First-principles data

According to r2SCAN+SOC, the (010) surface of Y7Pt2Se2 [Imm2] (15.1 Å film) (remark: doubtful: it includes the strain energy of another functional's geometry) has a surface energy of 1.50 J/m2.